First-principles data

We ran r²SCAN on the (101) surface of ZrMoMn in Cmcm and found that its specific surface energy is 2.24 J/m2.
When a Na3Ir4Ge4(1 1 0) slab in I-43m, No. 217 is calculated with r²SCAN, the specific surface energy is 1.17 J/m2.
We ran r²SCAN on an ε-FeSi(2 2 1) slab (NSP calculation) (remark: may be polar) and found that its specific surface energy is 2.93 J/m2.
We ran r²SCAN on a CuGeAsTe(1 0 0) slab in Pca2_1, No. 29 and found that its specific surface energy is 0.40 J/m2.
When the (30-31) surface of K2UF6 in P-62m is calculated with r²SCAN+rVV10 (remark: may be polar), the specific surface energy is 0.56 J/m2.
We ran r²SCAN+rVV10 on a KRhCd3(1 0 1) slab in Imma, No. 74 (remark: perhaps lowered by a distortion) and found that its specific surface energy is 0.72 J/m2.
We ran r²SCAN on the (001) surface of CoIr2Te6 in C2/m (no spin) and found that its specific surface energy is 0.20 J/m2.
When a 2H-TaS2(0001) slab in P6_3/mmc, No. 194 is calculated with rev-vdW-DF2, the specific surface energy is 0.19 J/m2.